Calculated properties

When CsCl-type MnRh is calculated with r2SCAN, the integrated solar absorptance A_sol of an optically flat surface is 38 %, the light transmittance τv of a layer of thickness 10 nm under daylight illumination is 19 %, the plasmonic quality factor −ε1/ε2 at 633 nm is 0.09, the optical reflectance for 633 nm light is 60 %, the mean imaginary relative permittivity ε″ due to interband transitions in the 800–2500 nm range is 44.4 and the volume-normalized absorption cross-section of a small spherical particle in water, averaged over λ = 700–1350 nm is 4.4 μm² per μm³.
We ran r2SCAN with the gap of VASP's G0W0 from r2SCAN, with independent particles on inverse spinel NiFe₂O₄ (space group #74) (gap: G0W0, wavelength: 248, period: 100, width: 30, height: 150) and found that its index of refraction of the film at 248 nm is 1.88 and its film extinction coefficient at 248 nm is 1.35.